r2SCAN+rVV10 run on (02-21) rhombohedral KBa6CaBi3Te3 surface (R3) finished: surface energy = 0.6 J/m2